We ran r2SCAN+rVV10 on cubic CaO(100) grown on cubic BaTe(100) and found that its work of separation is 0.474 J/m², its shortest distance across is 2.91 Å and its interface dipole is -0.975 eV. When monolayer GeH stacked on monolayer In2Se3-up is calculated with r2SCAN+rVV10 with HSE06 band edges (remark: unreliable, as it has next to no gap; this method failed a lab check: barrier for holes), the hole barrier from the lower sheet into the upper is -1.29 eV. We ran r2SCAN+rVV10 with HSE06 band edges on a hexagonal Sr(0001)/cubic CdSe(110) stack (remark: this method failed a lab check: a barrier's change between two metals on one substrate) and found that its electron barrier is -0.344 eV and its hole barrier is 1.73 eV. We ran r2SCAN+rVV10 on Os(0001) on Ta-ended Ta2N(0001) (ε-Fe2N structure) and found that its work of separation is 6.71 J/m², its work of adhesion (at most twice the metal's surface energy) is 6.71 J/m², its contact angle is 32.7 degrees and its spacing is 2.20 Å. When rhombohedral CaCN2(01-12) grown on cubic LiCl(100) is calculated with r2SCAN+rVV10, the work of separation is 0.609 J/m², the shortest distance across is 2.14 Å and the interface dipole is -0.792 eV. We ran r2SCAN+rVV10 with HSE06 band edges on Fm-3m KH(100) on I-42d CuGaSe2(110), fit 2 and found that its valence offset (film less substrate) is -0.126 eV and its conduction offset (film less substrate) is 3.02 eV. When Zn2GeS4 (I-42m) is calculated with r²SCAN, the energy of formation is -0.73 eV per atom. We ran r2SCAN+rVV10 on orthorhombic BaAg2(112) grown on orthorhombic Ag2SiO3(011) and found that its shortest distance across is 2.49 Å and its interface dipole is -1.34 eV. When monolayer SrFI stacked on monolayer In2Se3-oct is calculated with r2SCAN+rVV10, the binding energy is 10.0 meV/Å², the spacing is 3.71 Å and the interface dipole is -0.0929 eV. We ran r2SCAN+rVV10 on cubic SrMg(110) grown on tetragonal PbTiO3(100) and found that its shortest distance across is 2.03 Å and its interface dipole is -0.513 eV. When orthorhombic FeAl6(100) grown on pyrite-type RuTe2(110) is calculated with r2SCAN+rVV10, the shortest distance across is 2.42 Å and the interface dipole is -0.801 eV. When WSTe on MoSe2 is calculated with HSE06 with r2SCAN's spin-orbit shift, the calculated lower sheet's gap is 1.79 eV and the calculated upper sheet's gap is 1.65 eV.